Simulation summary

wurtzite AlN (P63mc), Li on Al's site, charge -1, spin 1/2, about C3v symmetry, nucleus: Al with 4 N at 1.89 to 1.91 Å, 2.83 Å from the atom with the most spin
functional: DD-PBE0 on HSE06 geometries
remark: the isotropic part lacks core polarization
isotropic ²⁷Al HFCC: 5.53 MHz
²⁷Al anisotropic hyperfine constant b (A∥ = a + 2b): 0.38 MHz